DFT results

PET-MAD-S 1.6 (machine-learned potential) run on cubic Laves phase CaNi2, substitutional Cd on the Ca site (CdCa), 1 in 8 finished: substitution energy = 0.01 eV
PBE+D3(BJ) run on NbWO4 (P-6m2), Sb substituting for W, under +1.5% of biaxial strain in the (0001) plane, 1 in 4 (remark: doubtful) finished: substitution energy = 5.31 eV
MACE-MPA-0 (machine-learned potential) run on titanium molybdenum sulfide TiMoS4 (R3m), substitutional P on the S site (PS) (site 2 of 4), 1 in 16 (remark: doubtful: it includes the strain energy of another functional's geometry) finished: substitution energy = 1.78 eV
DFT (LDA) run on MoSTe (P-3m1), Se substituting for S, 1 in 8 (remark: doubtful: it includes the strain energy of another functional's geometry) finished: substitution energy = 0.48 eV
DFT (r2SCAN) run on Y2CdS4 (I41/amd), Tl substituting for Cd, 1 in 4 finished: substitution energy = 1.36 eV
DFT-PBE run on B3 aluminum phosphide, substitutional Zn on the Al site (ZnAl), 1 in 16 (remark: doubtful) finished: substitution energy = 1.58 eV
MACE-MPA-0 (machine-learned potential) run on face-centered cubic protactinium, La substitutional (LaPa), 1 in 27 finished: substitution energy = 0.89 eV
DFT-PBE run on WMo3Se2Te6 (P3m1), substitutional vanadium on the Mo site (site 1 of 3), 1 in 9 (remark: doubtful: it includes the strain energy of another functional's geometry) finished: substitution energy = -0.38 eV
DFT (r2SCAN) run on TiGeO4 (Pnc2), substitutional Bi on the Ti site (BiTi), 1 in 4 (remark: doubtful: it includes the strain energy of another functional's geometry) finished: substitution energy = 8.14 eV
MACE-MPA-0 (machine-learned potential) run on GaSe (gallium selenide), substitutional As on the Se site (AsSe) in a sheet, 1 in 18 finished: substitution energy = 1.29 eV
r2SCAN+D3(BJ) run on vanadium molybdenum telluride VMo3Te8 (Pm), substitutional P on the Te site (P_Te) (site 4 of 8), 1 in 16 finished: substitution energy = 0.46 eV
DFT (LDA) run on GeSiO4 (Cmmm), substitutional N on the O site (NO) (next to 2 Ge and 1 Si), 1 in 16 (remark: doubtful: it includes the strain energy of another functional's geometry) finished: substitution energy = 4.26 eV
DFT-PBEsol run on zinc-blende gallium nitride (F-43m), substitutional P on the N site (PN), 1 in 16 (remark: doubtful) finished: substitution energy = 2.14 eV
DFT-PBE run on Si2CGe (R3m), substitutional B on the C site (BC) (site 2 of 2), 1 in 8 (remark: doubtful: it includes the strain energy of another functional's geometry) finished: substitution energy = -0.97 eV
SevenNet-l3i5 (machine-learned potential) run on vanadium iron boride VFeB2 (Amm2), substitutional Al on the Fe site (Al_Fe), 1 in 7 finished: substitution energy = 0.57 eV
DFT-PBEsol run on hexagonal La2O3 (P-3m1), N substituting for O (6-fold site), under +1.5% of biaxial strain in the (0001) plane, 1 in 18 finished: substitution energy = 5.30 eV